First-principles data

When the Cr_Al defect in wurtzite AlN in P63mc (q = -1, S = 4/2, without phonon–carrier scattering, n_def = 1×10²⁰ cm⁻³) is calculated with r2SCAN + T-matrix and Boltzmann transport (remark: this method missed its lab check on dopants that give free carriers; the defect's scattering is probably a little low; leaves out scattering by the defect's spin or reorientation), the mean phonon-defect scattering rate at 2 THz (force-constant perturbation only) is 1.5 ns⁻¹, the mean phonon-defect scattering rate at 3 THz (force-constant perturbation only) is 14 ns⁻¹, the mean phonon-defect scattering rate at 4 THz (force-constant perturbation only) is 190 ns⁻¹, the mean phonon-defect scattering rate at 6 THz (force-constant perturbation only) is 110 ns⁻¹, the mean phonon-defect scattering rate at 8 THz (force-constant perturbation only) is 92 ns⁻¹ and the mean phonon-defect scattering rate at 12 THz (force-constant perturbation only) is 89 ns⁻¹.
We ran r2SCAN + T-matrix and Boltzmann transport on the Ta_In defect in Ga1 In1 O4 Zn1 in R3m (ordered host, 1×10²⁰ defects per cm³ in charge state +2, excluding free-carrier scattering) (remark: this method missed its lab check on dopants that give free carriers; the defect's scattering is probably a little low; the real, disordered material conducts heat much less well) and found that its mean phonon-defect scattering rate at 1 THz (force-constant perturbation only) is 0.23 ns⁻¹ and its mean phonon-defect scattering rate at 1.5 THz (force-constant perturbation only) is 1.6 ns⁻¹.
We ran PBEsol (partly with r2SCAN force constants) + T-matrix and Boltzmann transport on Na on C's site in 4H-SiC in P63mc (4H polytype, hexagonal (h) C site, charge +2, 1 unpaired electron, Na relaxed off the site, like an interstitial beside a vacancy, no free-carrier scattering, 1e20 defects/cm³) (remark: the same calculation in r2SCAN missed its lab check on dopants that give free carriers; the defect's scattering is probably a little low; leaves out scattering by the defect's spin or reorientation; from a small supercell, whose images affect the defect strongly; rough, as a distortion around the defect is nearly unstable; sensitive to a small gap between the defect's levels) and found that its mean phonon-defect scattering rate at 2 THz (force-constant perturbation only) is 2.5 ns⁻¹, its mean phonon-defect scattering rate at 3 THz (force-constant perturbation only) is 200 ns⁻¹, its mean phonon-defect scattering rate at 4 THz (force-constant perturbation only) is 120 ns⁻¹, its mean phonon-defect scattering rate at 6 THz (force-constant perturbation only) is 110 ns⁻¹, its mean phonon-defect scattering rate at 8 THz (force-constant perturbation only) is 130 ns⁻¹ and its mean phonon-defect scattering rate at 12 THz (force-constant perturbation only) is 140 ns⁻¹.
When the Se_N defect in beta-Si3N4 (N site at Wyckoff 2c (3-fold axis), q = -1, without phonon–carrier scattering, defect density 1e20 cm⁻³) is calculated with r2SCAN + T-matrix and Boltzmann transport (remark: this method missed its lab check on dopants that give free carriers; the defect's scattering is probably a little low; this method makes the pure crystal's conductivity far too high), the mean phonon-defect scattering rate at 2 THz (force-constant perturbation only) is 0.63 ns⁻¹, the mean phonon-defect scattering rate at 3 THz (force-constant perturbation only) is 8.7 ns⁻¹, the mean phonon-defect scattering rate at 4 THz (force-constant perturbation only) is 12 ns⁻¹, the mean phonon-defect scattering rate at 6 THz (force-constant perturbation only) is 160 ns⁻¹, the mean phonon-defect scattering rate at 8 THz (force-constant perturbation only) is 150 ns⁻¹ and the mean phonon-defect scattering rate at 12 THz (force-constant perturbation only) is 140 ns⁻¹.
When Mo on B's site in zinc-blende BP in F-43m (neutral, 1 unpaired electron, 1e20 defects/cm³) is calculated with HSE06 (partly with r2SCAN force constants) + T-matrix and Boltzmann transport (remark: the same calculation in r2SCAN missed its lab check; leaves out scattering by the defect's spin or reorientation; rough, as its electronic state depends on the k-points; the force constants are rough), the mean phonon-defect scattering rate at 1.5 THz (force-constant perturbation only) is 0.14 ns⁻¹, the mean phonon-defect scattering rate at 2 THz (force-constant perturbation only) is 0.46 ns⁻¹, the mean phonon-defect scattering rate at 3 THz (force-constant perturbation only) is 2.5 ns⁻¹, the mean phonon-defect scattering rate at 4 THz (force-constant perturbation only) is 9.3 ns⁻¹, the mean phonon-defect scattering rate at 6 THz (force-constant perturbation only) is 220 ns⁻¹ and the mean phonon-defect scattering rate at 8 THz (force-constant perturbation only) is 170 ns⁻¹.
When the W_Ga defect in zinc blende GaSb in F-43m (q = +1, S = 2/2, without phonon–carrier scattering, n_def = 1×10²⁰ cm⁻³) is calculated with PBEsol (partly with r2SCAN force constants) + T-matrix and Boltzmann transport (remark: the same calculation in r2SCAN missed its lab check on dopants that give free carriers; the defect's scattering is probably a little low; leaves out scattering by the defect's spin or reorientation; the host's gap nearly or wholly closes in this functional), the mean phonon-defect scattering rate at 0.5 THz (force-constant perturbation only) is 0.14 ns⁻¹, the mean phonon-defect scattering rate at 1 THz (force-constant perturbation only) is 4.8 ns⁻¹, the mean phonon-defect scattering rate at 1.5 THz (force-constant perturbation only) is 39 ns⁻¹, the mean phonon-defect scattering rate at 2 THz (force-constant perturbation only) is 44 ns⁻¹ and the mean phonon-defect scattering rate at 3 THz (force-constant perturbation only) is 7.4 ns⁻¹.
When the Se_O defect in monoclinic Ga2O3 (threefold-coordinated O site with two octahedral Ga neighbors, charge state +2, Se relaxed off-site, no free-carrier scattering, 1×10²⁰ defects/cm³) is calculated with PBEsol (partly with r2SCAN force constants) + T-matrix and Boltzmann transport (remark: the same calculation in r2SCAN missed its lab check on dopants that give free carriers; the defect's scattering is probably a little low), the mean phonon-defect scattering rate at 1.5 THz (force-constant perturbation only) is 18 ns⁻¹, the mean phonon-defect scattering rate at 2 THz (force-constant perturbation only) is 75 ns⁻¹, the mean phonon-defect scattering rate at 3 THz (force-constant perturbation only) is 110 ns⁻¹, the mean phonon-defect scattering rate at 4 THz (force-constant perturbation only) is 120 ns⁻¹ and the mean phonon-defect scattering rate at 6 THz (force-constant perturbation only) is 140 ns⁻¹.